Ta$_3$Co$_5$ intermetallic (Cmmm), -2.4% [010] uniaxial strain by r2SCAN -> D(E) averaged from about 0.2 eV below to about 0.2 eV above E$_F$ 0.855 states/eV per atom, energy relative to the unstrained structure 5.433 meV/atom, applied uniaxial stress (σ > 0 for tension) -5.363 GPa
Fe$_7$Ni intermetallic (Pmmm), (001) biaxial strain, ε$_∥$ = -2.25%, ε$_⊥$ = 0 by LDA -> D(E) averaged from about 0.2 eV below to about 0.2 eV above E$_F$ 1.244 states/eV per atom, degree of spin polarisation around E$_F$ -9.81 %, maximum site-projected spin moment 2.535 μ_B
VWMoMn intermetallic (P4$_2$/mmc), -1% [001] uniaxial strain by PBEsol -> D(E) averaged from about 0.2 eV below to about 0.2 eV above E$_F$ 0.475 states/eV per atom, energy relative to the unstrained structure 1.875 meV/atom, applied uniaxial stress (σ > 0 for tension) -4.414 GPa
B4NP2Sb (Pmm2) by PBEsol -> D(E) averaged from about 0.2 eV below to about 0.2 eV above E$_F$ 0.074 states/eV per atom
ordered Sr$_{0.25}$Ca$_{0.75}$Au (P3m1) by LAK -> D(E) averaged from about 0.2 eV below to about 0.2 eV above E$_F$ 0.390 states/eV per atom
MgZr4N5 (Immm), +3% biaxial strain in the (001) plane, other dimensions held by r2SCAN+SOC -> D(E) averaged from about 0.2 eV below to about 0.2 eV above E$_F$ 0.259 states/eV per atom, energy relative to the unstrained structure 36.73 meV/atom, mean biaxial stress (tension positive) 15.57 GPa
TiRu$_4$Al$_3$ intermetallic (P4/mmm) by MS2 -> D(E) averaged from about 0.2 eV below to about 0.2 eV above E$_F$ 0.705 states/eV per atom
barium aluminum bromide (BaAlBr$_6$) (Fm$\bar{3}$m), at p = 6 GPa by HSE06 -> D(E) averaged from about 0.2 eV below to about 0.2 eV above E$_F$ 0.905 states/eV per atom
rhodium aluminum silicide (Rh$_2$Al$_2$Si) (P$\bar{3}$m1) by SCAN -> D(E) averaged from about 0.2 eV below to about 0.2 eV above E$_F$ 0.372 states/eV per atom
Ag$_2$CuIn$_2$ intermetallic (C2/m), (010) biaxial strain, ε$_∥$ = +3%, ε$_⊥$ = 0 by OFR2 -> D(E) averaged from about 0.2 eV below to about 0.2 eV above E$_F$ 0.320 states/eV per atom
W4N3 (Cmmm) by PBEsol -> D(E) averaged from about 0.2 eV below to about 0.2 eV above E$_F$ 0.393 states/eV per atom
zinc indium nitride (Zn$_7$InN$_2$) (P4/mmm), using the Mn$_7$InN$_2$ cell parameters by SOGGA (remark: doubtful) -> D(E) averaged from about 0.2 eV below to about 0.2 eV above E$_F$ 0.236 states/eV per atom